First-principles data

bare Cu(111), ordered monolayer of the phosphonic acid C8H19O3P (R-PO(OH)2 → RPO3H* + ½ H2, R = octyl), 5.21 molecules per nm², 2 per cell / optB88-vdW on rev-vdW-DF2 geometries (remark: not checked against measurements; noisy by about 0.05 eV) / surface work function prior to functionalisation 5.09 eV